Compound & Symmetry & Case & Method & ⟨dNN⟩ [angstrom] & Distance from cadmium to the closest atom in its first coordination shell [angstrom] & Maximum distance from Cd to its first-shell neighbors [angstrom] \\
\hline
CdZnSSe & No. 8 & +3% biaxial strain parallel to (010), zero out-of-plane strain & DFT (PBE) & 2.494 & 2.591 & 2.742 \\